First-principles data

alpha-Al$_2$O$_3$ (space group R-3c), pair made of a F substitutional on O and an Al vacancy, Q = 0, S = 1, ~C1 / r2SCAN on HSE06 geometries / sum of Al atomic spin populations -0.03 electrons / sum of F atomic spin populations 0.00 electrons / sum of O atomic spin populations 2.02 electrons